formula; space group; system; functional; remark; result; experimental value
titanium iridium oxide (TiIrO₄); I4̄m2, tetragonal; neutral titanium-on-iridium antisite defect (Ti_Ir), cell size N_atoms = 30; DFT-PBE; -; "mean outward shift of the defect site's first shell of neighbours -0.028 Å; largest shift of a host atom 0.078 Å"; -
HgMgZn₄S₄Se₂; Cm, monoclinic; -; PET-OMAD-S (machine-learned potential); -; "transverse speed of sound in a polycrystal 2.177 km/s; elastic Debye temperature 260.8 K"; -
CdCl₂ (cadmium dichloride); P4̄m2, tetragonal; -; r2SCAN+D3(BJ); -; hole mass (harmonic mean over directions) 1.066 m_e; -
ordered Hf₀.₂₅Ti₀.₇₅; P6₃/mmc, hexagonal; -; DFT (LDA); -; density of states within about 0.2 eV of the Fermi level 1.215 states/eV per atom; -
ordered In₀.₅Al₀.₅P; P4̄m2, tetragonal; neutral indium-on-aluminum antisite defect (In_Al), cell size N_atoms = 32; DFT-r2SCAN; -; "mean outward shift of the defect site's first shell of neighbours 0.138 Å; largest shift of a host atom 0.141 Å"; -
zirconium tin selenide (ZrSnSe₄); P2/m, monoclinic; two-dimensional (2D) nanosheet, N = 3 layers; DFT-PBE; -; work function 5.81 eV; -
MnNiP₂S₆; C2, monoclinic; -; rev-vdW-DF2; -; "lattice constant a 5.892 Å; lattice constant b 10.20 Å; lattice constant c 6.653 Å; density 3.196 g/cm³; mean distance to the nearest neighbour 2.142 Å; β of the conventional cell 107.1 °"; -
Hf₄CN₃; R3̄m, rhombohedral; neutral hafnium monovacancy (V_Hf) (next to 6 N), 32-atom supercell, referenced to the pure elements; PET-OMAD-S (machine-learned potential); -; formation energy 2.78 eV; -
NaAgN₂O₄; Cm, monoclinic; carbon on the nitrogen site (C_N) (site 2 of 2), 12.5% C doping; DFT-PBE; -; "lattice constant a 8.254 Å; lattice constant b 3.693 Å; lattice constant c 8.178 Å; mean distance from the doped site to its 2 nearest neighbours 1.243 Å; change in volume per atom 1.724 %"; -
NbSSe; R3m, rhombohedral; two-dimensional (2D) nanosheet, N = 4 layers; optB88-vdW; -; density of states within about 0.2 eV of the Fermi level 0.909 states/eV per atom; -
sodium chromium selenide (NaCrSe₂); -; thin film exposing the (112̄0) face, ca. 8 Å thick, in the ordered crystal's own setting, outermost Na sites occupied by Cu; DFT-PBE; -; largest spin moment on one atom 2.894 μB; -
BaSeS; Cc, monoclinic; (010) surface, 4.9 Å thick; DFT-PBE; -; surface energy 0.36 J/m²; -
Mg2SiO4; I41/amd; Ga substituting for Si, 1 in 4; DFT-PBEsol; -; "lattice constant a 5.761 Å; lattice constant c 8.171 Å; mean distance from the doped site to its 4 nearest neighbours 1.856 Å; change in volume per atom 2.953 %"; -
ScCu2N2I; P-6m2; -; PET-MAD-S 1.6 (machine-learned potential); -; bulk modulus 112 GPa; -
CaCl₂ (calcium dichloride); -; thin film exposing the (001) face, ca. 10 Å thick; HSE06@PBE; -; ionization potential 7.80 eV; -
Ga2AlPAs2; I-4m2; neutral P-on-Ga antisite, 30-atom cell, from the pure elements; DFT-r2SCAN; doubtful: it includes the strain energy of another functional's geometry; formation energy 2.95 eV; -
hafnium zirconium indium nitride (Hf₆ZrInN₈); I4/mmm, tetragonal; neutral zirconium-on-hafnium antisite defect (Zr_Hf), cell size N_atoms = 32; DFT-PBEsol; -; density of states within about 0.4 eV of the Fermi level 0.302 states/eV per atom; -
Ti₄CS; I4̄m2, tetragonal; (100) surface, 6.7 Å thick; DFT-PBEsol; -; density of states within about 0.2 eV of the Fermi level 0.836 states/eV per atom; -
ordered Nb₀.₅Ta₀.₅C; P4/mmm, tetragonal; (110) surface, 8.9 Å thick; DFT-PBEsol; -; density of states within about 0.2 eV of the Fermi level 0.423 states/eV per atom; -
LiB₄Ge; Pmmm, orthorhombic; neutral lithium-on-germanium antisite defect (Li_Ge), cell size N_atoms = 24; AM05; -; density of states within about 0.4 eV of the Fermi level 0.251 states/eV per atom; -
Ge4Si; C2/m; (001) surface, 16.5 Å film, hydrogen-capped; DFT-PBEsol; -; electron affinity 3.80 eV; -
HfZrSSe3; Pm; -; PBE+D3(BJ); -; formation energy -1.42 eV per atom; -
ordered Mg₀.₂₅Zn₀.₇₅O; Amm2, orthorhombic; (010) surface, 7.9 Å thick; DFT-PBE; -; ionization potential 5.85 eV; -
Co₃Ga intermetallic; P6₃/mmc, hexagonal; (0001) surface, 8.1 Å thick; WC; -; "density of states within about 0.2 eV of the Fermi level 1.232 states/eV per atom; spin polarisation near the Fermi level -72.31 %; largest spin moment on one atom 1.566 μB"; -
lithium gadolinium selenide (LiGdSe₂); R3̄m, rhombohedral; (112̄0) surface, 4.1 Å thick; DFT-PBEsol; -; computed band gap 1.70 eV; -
theta-aluminum(III) oxide; -; (100) surface, 22.7 Å thick; HSE06@PBE; -; computed smallest direct gap 6.551 eV; bulk Al2O3 (α (corundum), R-3c): band gap = 9.0 eV (approximate value)
MoSi2-type Au2Al; I4/mmm; -; DFT (LDA); doubtful: it includes the strain energy of another functional's geometry; formation energy -0.37 eV per atom; Au2Al (phase not stated): formation enthalpy = -25 kcal/mol (298 K)
Ca₃TiCBi₂; P6̄m2, hexagonal; germanium on the bismuth site (Ge_Bi), 1 of 8 replaced; DFT-PBEsol; -; density of states within about 0.4 eV of the Fermi level 0.712 states/eV per atom; -
ZrSn₂S₃Se₃; Cm, monoclinic; two-dimensional (2D) nanosheet, layer count 1; r2SCAN+D3(BJ); doubtful; ionization potential 6.23 eV; -
IrNiSi2; Pmn21; (100) surface, 3.5 Å film; DFT-PBE; -; density of states within about 0.2 eV of the Fermi level 0.721 states/eV per atom; -
gallium aluminum phosphide (Ga₂AlP₃); P3m1, trigonal; neutral aluminum monovacancy (V_Al) (site 1 of 2), 36-atom supercell, referenced to the pure elements; MACE-MPA-0 (machine-learned potential); -; formation energy 3.77 eV; -
Cu2Sb-type MnAlGe; P4/nmm; (100) surface, 3.8 Å film; DFT-PBEsol; doubtful; spin polarisation near the Fermi level -43.51 %; -